DFT results

## triclinic nickel indium selenide NiIn2Se4 in P1
r2SCAN+rVV10 results
hole mass (at 21° from [01−1]): 0.19 m_e
hole mass (at 11° from a): 0.93 m_e
hole mass (at 17° from [011]): 4.4 m_e

## orthorhombic barium magnesium cadmium fluoride BaMgCdF6 in Imma
r2SCAN results
hole mass (along c): 2.4 m_e
hole mass (along a): 8.4 m_e
hole mass (along b): 19 m_e

## tetragonal zirconium nickel arsenide Zr3Ni4As4 in I-42m
r2SCAN results
hole mass (in the ab plane): 0.84 m_e
hole mass (along c): 0.86 m_e

## orthorhombic Ba2GeO4 in Pna21
r2SCAN results
hole mass (along b): 12 m_e
hole mass (along a): 13 m_e
hole mass (along c): 24 m_e